Relaxed structures from a DFT study of C on Al's site next to C on O's site in Al2O3 (R-3c)

They can include metastable forms, forms that only their symmetry keeps from distorting, and reference structures, such as a clean host or a free molecule. Many lattices were held, and may come from another functional. Learned potentials proposed many of the starting structures, and made any amorphous part.

A supercell with the defect (31 Al, 2 C and 47 O atoms, net moment 1 μB), relaxed in r2SCAN:
80
Lattice="4.7596 8.2438 0 9.5191 0 0 4.7596 -2.7479 -8.6642" pbc="T T T"
Al 9.508 0.024 -8.427
Al 14.264 -0.02 -8.433
Al 11.939 4.114 -8.427
O 5.673 -1.389 -7.574
O 10.463 -1.38 -7.566
O 12.614 -0.193 -7.571
O 7.859 -0.084 -7.571
O 10.191 1.532 -7.571
O 15.016 1.481 -7.569
O 12.86 2.748 -7.571
O 10.269 4.003 -7.569
C 15.369 4.067 -7.609
C 16.715 4.121 -7.586
O 17.384 5.314 -7.568
O 12.641 5.617 -7.571
O 7.949 2.967 -7.52
Al 11.896 1.372 -6.756
Al 7.102 1.361 -6.684
Al 9.577 5.469 -6.693
Al 14.266 5.534 -6.677
Al 7.14 -1.367 -6.251
Al 11.859 -1.324 -6.194
Al 14.243 2.712 -6.226
Al 9.581 2.763 -6.207
O 4.014 -1.512 -5.449
O 8.792 -1.472 -5.418
O 6.406 0.11 -5.415
O 11.14 0.151 -5.422
O 13.343 1.335 -5.426
O 8.586 1.407 -5.44
O 6.391 2.631 -5.388
O 11.214 2.642 -5.418
O 8.802 4.221 -5.387
O 13.571 4.233 -5.422
O 10.986 5.496 -5.416
O 15.753 5.538 -5.357
Al 4.759 -0.026 -4.564
Al 9.493 0.018 -4.555
Al 11.922 4.14 -4.557
Al 7.137 4.125 -4.529
Al 11.899 1.377 -4.086
Al 9.54 5.486 -4.05
Al 7.12 1.36 -4.047
Al 14.281 5.52 -4.045
O 3.293 -0.004 -3.258
O 8.071 0.006 -3.27
O 5.45 1.292 -3.286
O 10.246 1.272 -3.252
O 10.436 4.065 -3.303
O 12.634 5.372 -3.277
O 10.235 6.991 -3.277
O 15.048 7.006 -3.28
O 7.855 2.853 -3.227
O 12.64 2.854 -3.248
O 5.686 4.136 -3.226
O 7.885 5.375 -3.226
Al 9.519 2.742 -2.401
Al 4.762 2.755 -2.398
Al 7.149 6.872 -2.399
Al 11.901 6.859 -2.233
Al 11.902 4.1 -1.952
Al 4.759 0.009 -1.945
Al 9.527 -0.007 -1.939
Al 7.149 4.124 -1.898
O 11.117 5.504 -1.256
O 6.376 -0.022 -1.215
O 13.449 6.856 -1.202
O 1.673 -0.114 -1.082
O 4.025 1.505 -1.077
O 8.778 1.455 -1.053
O 10.968 2.722 -1.086
O 6.204 2.77 -1.062
O 4.018 4.034 -1.051
O 8.791 3.987 -1.062
O 6.439 5.611 -1.069
O 8.619 6.875 -1.069
Al 7.081 1.314 -0.307
Al 9.633 5.498 -0.307
Al 4.749 5.58 -0.306
Al 2.38 1.37 -0.247

A supercell with the defect (31 Al, 2 C and 47 O atoms, net moment 1 μB), relaxed in HSE06:
80
Lattice="4.7596 8.2438 0 9.5191 0 0 4.7596 -2.7479 -8.6642" pbc="T T T"
Al 9.507 0.024 -8.426
Al 14.264 -0.021 -8.431
Al 11.941 4.114 -8.425
O 5.673 -1.391 -7.574
O 10.465 -1.38 -7.567
O 12.613 -0.194 -7.572
O 7.858 -0.083 -7.571
O 10.19 1.533 -7.571
O 15.016 1.481 -7.569
O 12.86 2.747 -7.57
O 10.268 4.002 -7.569
C 15.372 4.067 -7.607
C 16.718 4.119 -7.582
O 17.38 5.303 -7.566
O 12.642 5.617 -7.571
O 7.942 2.974 -7.518
Al 11.895 1.372 -6.757
Al 7.099 1.36 -6.682
Al 9.576 5.467 -6.694
Al 14.266 5.534 -6.677
Al 7.14 -1.367 -6.251
Al 11.858 -1.322 -6.193
Al 14.241 2.711 -6.223
Al 9.582 2.763 -6.205
O 4.013 -1.513 -5.45
O 8.792 -1.472 -5.419
O 6.406 0.109 -5.414
O 11.139 0.153 -5.423
O 13.342 1.333 -5.426
O 8.585 1.408 -5.442
O 6.39 2.631 -5.387
O 11.215 2.642 -5.418
O 8.803 4.221 -5.386
O 13.572 4.233 -5.422
O 10.986 5.496 -5.417
O 15.753 5.539 -5.357
Al 4.759 -0.027 -4.564
Al 9.492 0.019 -4.556
Al 11.922 4.141 -4.558
Al 7.136 4.125 -4.531
Al 11.899 1.377 -4.085
Al 7.12 1.361 -4.044
Al 9.54 5.485 -4.048
Al 14.281 5.521 -4.043
O 3.293 -0.003 -3.258
O 8.072 0.007 -3.272
O 5.449 1.293 -3.286
O 10.246 1.272 -3.252
O 10.436 4.064 -3.303
O 12.635 5.372 -3.278
O 10.234 6.991 -3.278
O 15.049 7.007 -3.281
O 7.855 2.854 -3.226
O 12.64 2.854 -3.247
O 5.686 4.137 -3.225
O 7.885 5.375 -3.226
Al 9.519 2.743 -2.402
Al 4.763 2.756 -2.399
Al 7.15 6.872 -2.4
Al 11.901 6.859 -2.232
Al 11.902 4.099 -1.951
Al 4.76 0.009 -1.944
Al 9.529 -0.007 -1.938
Al 7.151 4.124 -1.897
O 11.119 5.504 -1.259
O 6.376 -0.021 -1.217
O 13.452 6.855 -1.206
O 1.675 -0.115 -1.082
O 4.026 1.507 -1.077
O 8.777 1.455 -1.053
O 10.968 2.721 -1.086
O 6.204 2.771 -1.063
O 4.019 4.035 -1.051
O 8.793 3.986 -1.062
O 6.441 5.611 -1.07
O 8.62 6.874 -1.068
Al 7.078 1.316 -0.312
Al 9.636 5.499 -0.308
Al 4.753 5.581 -0.311
Al 2.38 1.37 -0.248

A supercell with the defect (31 Al, 2 C and 47 O atoms, net moment 1 μB), relaxed in PBEsol:
80
Lattice="4.7596 8.2438 0 9.5191 0 0 4.7596 -2.7479 -8.6642" pbc="T T T"
Al 9.51 0.021 -8.425
Al 14.266 -0.019 -8.432
Al 11.936 4.115 -8.426
O 5.675 -1.388 -7.574
O 10.464 -1.377 -7.564
O 12.615 -0.197 -7.572
O 7.859 -0.085 -7.572
O 10.188 1.535 -7.573
O 15.016 1.481 -7.568
O 12.862 2.747 -7.576
O 10.268 4.003 -7.568
C 15.365 4.067 -7.615
C 16.715 4.123 -7.589
O 17.382 5.32 -7.57
O 12.638 5.618 -7.572
O 7.951 2.969 -7.525
Al 11.896 1.37 -6.762
Al 7.106 1.365 -6.69
Al 9.575 5.471 -6.696
Al 14.268 5.528 -6.686
Al 7.142 -1.366 -6.249
Al 11.86 -1.327 -6.192
Al 14.246 2.715 -6.229
Al 9.581 2.765 -6.205
O 4.017 -1.513 -5.447
O 8.794 -1.474 -5.418
O 6.408 0.113 -5.414
O 11.139 0.154 -5.425
O 13.343 1.334 -5.429
O 8.584 1.408 -5.439
O 6.392 2.633 -5.391
O 11.218 2.641 -5.421
O 8.802 4.224 -5.388
O 13.573 4.234 -5.422
O 10.985 5.497 -5.415
O 15.752 5.536 -5.358
Al 4.76 -0.024 -4.567
Al 9.493 0.017 -4.558
Al 11.922 4.139 -4.561
Al 7.137 4.125 -4.533
Al 11.9 1.377 -4.086
Al 7.121 1.359 -4.045
Al 9.541 5.487 -4.047
Al 14.28 5.52 -4.045
O 3.294 -0.005 -3.26
O 8.069 0.002 -3.266
O 5.449 1.291 -3.284
O 10.244 1.27 -3.254
O 10.437 4.062 -3.305
O 12.631 5.374 -3.275
O 10.239 6.994 -3.274
O 15.048 7.008 -3.282
O 7.853 2.854 -3.227
O 12.641 2.855 -3.249
O 5.687 4.137 -3.225
O 7.885 5.373 -3.225
Al 9.517 2.742 -2.402
Al 4.763 2.756 -2.398
Al 7.148 6.87 -2.401
Al 11.9 6.856 -2.236
Al 11.901 4.098 -1.95
Al 4.756 0.008 -1.942
Al 9.527 -0.008 -1.937
Al 7.149 4.123 -1.895
O 11.118 5.506 -1.252
O 6.372 -0.032 -1.201
O 13.443 6.858 -1.197
O 1.673 -0.116 -1.082
O 4.026 1.505 -1.078
O 8.779 1.456 -1.053
O 10.967 2.721 -1.086
O 6.205 2.767 -1.06
O 4.018 4.031 -1.051
O 8.792 3.986 -1.061
O 6.437 5.611 -1.068
O 8.615 6.875 -1.069
Al 7.084 1.31 -0.301
Al 9.63 5.502 -0.304
Al 4.746 5.578 -0.305
Al 2.38 1.37 -0.248

A supercell with the defect (31 Al, 2 C and 47 O atoms, net moment 1 μB), relaxed in RPBE:
80
Lattice="4.7596 8.2438 0 9.5191 0 0 4.7596 -2.7479 -8.6642" pbc="T T T"
Al 9.511 0.021 -8.424
Al 14.265 -0.018 -8.432
Al 11.936 4.114 -8.426
O 5.67 -1.388 -7.575
O 10.46 -1.378 -7.565
O 12.616 -0.192 -7.572
O 7.861 -0.081 -7.572
O 10.192 1.531 -7.572
O 15.018 1.477 -7.569
O 12.859 2.747 -7.576
O 10.269 4.005 -7.569
C 15.357 4.069 -7.618
C 16.708 4.122 -7.594
O 17.382 5.322 -7.578
O 12.642 5.614 -7.573
O 7.946 2.963 -7.533
Al 11.897 1.37 -6.763
Al 7.106 1.365 -6.69
Al 9.574 5.471 -6.696
Al 14.269 5.525 -6.687
Al 7.142 -1.367 -6.249
Al 11.86 -1.326 -6.194
Al 14.246 2.715 -6.231
Al 9.583 2.764 -6.205
O 4.014 -1.511 -5.448
O 8.792 -1.471 -5.419
O 6.406 0.109 -5.414
O 11.137 0.151 -5.425
O 13.348 1.334 -5.43
O 8.588 1.408 -5.44
O 6.39 2.637 -5.391
O 11.218 2.645 -5.42
O 8.8 4.219 -5.389
O 13.572 4.23 -5.422
O 10.99 5.497 -5.415
O 15.757 5.536 -5.358
Al 4.76 -0.026 -4.567
Al 9.493 0.017 -4.558
Al 11.923 4.14 -4.56
Al 7.137 4.125 -4.533
Al 11.9 1.377 -4.086
Al 7.121 1.359 -4.045
Al 9.542 5.487 -4.047
Al 14.28 5.52 -4.045
O 3.291 -0.005 -3.259
O 8.064 0.001 -3.267
O 5.452 1.294 -3.284
O 10.246 1.274 -3.253
O 10.433 4.062 -3.303
O 12.633 5.378 -3.276
O 10.243 6.99 -3.275
O 15.051 7.004 -3.282
O 7.855 2.85 -3.227
O 12.643 2.851 -3.248
O 5.683 4.137 -3.225
O 7.888 5.377 -3.225
Al 9.517 2.742 -2.401
Al 4.763 2.757 -2.397
Al 7.149 6.87 -2.4
Al 11.901 6.856 -2.234
Al 4.757 0.008 -1.942
Al 9.527 -0.008 -1.936
Al 7.15 4.123 -1.895
Al 11.901 4.099 -1.949
O 6.371 -0.033 -1.197
O 11.122 5.505 -1.246
O 13.444 6.859 -1.194
O 1.671 -0.113 -1.082
O 4.025 1.502 -1.077
O 8.777 1.452 -1.052
O 10.971 2.721 -1.086
O 6.21 2.767 -1.059
O 4.016 4.035 -1.05
O 8.791 3.991 -1.06
O 6.436 5.607 -1.068
O 8.62 6.875 -1.067
Al 7.084 1.309 -0.3
Al 9.632 5.504 -0.302
Al 4.746 5.578 -0.305
Al 2.38 1.37 -0.248
